First-principles data

With r2SCAN ΔSCF on r2SCAN+rVV10 geometries, we obtain for a Hf atom (in C4H13HfN2O; bonded to O and 2 N, and to 3 O of the surface) of the adsorbed product of the step O-Hf(NMe2)3* + H2O → O-Hf(NMe2)2(OH)* + HNMe2 (earlier: Hf(NMe2)4 binds at O-H and loses NMe2 as HNMe2) on hydroxylated h-La2O3(0001) with 10.0 OH nm⁻² (coverage 0.83 × 10¹⁴ cm⁻²) (remark: not checked against measurements; one of several forms of this termination; the surface is metastable, as it has a lower form; the product may have lower forms; less sure for a transition metal in a compound) an initial-state effect on the Hf 4f7/2 BE shift, referenced to Hf with 4 N neighbours in gas-phase tetrakis(dimethylamido)hafnium of -0.63 eV.